DFT results

Compound  Space group  Case  Theory  Calculated band gap [eV]
NaAuO2  P-1  on the lattice of NaMnO2  PW91  0.93
Sb2Te3  -  sheet, +1.6% uniaxial strain along a shortest lattice vector, other dimensions held  GLLB-SC  1.11